## SiOCH model surface of methylated a-SiO₂ (2.8 Si-CH₃/nm², 1.4 OH/nm²), reaction Ru(C6H6)(chd) → Ru(C6H6)* + chd (with further changes of bonds; Ru(C6H6)(chd) = (benzene)(1,3-cyclohexadiene)ruthenium), at a gas pressure of 10 Pa, in a 1.45 nm² simulation cell
transition-state theory on HSE06-D3(BJ)//r2SCAN+rVV10 results
remark: r2SCAN+rVV10 missed its lab check on sticking probabilities; a lower path may exist; one patch of a glass that a learned potential made; other bonds change too; the slab may have a lower form; with estimated vibrations
log10 of the rate constant of the reaction from the adsorbed state in s⁻¹ (250 °C): -9.4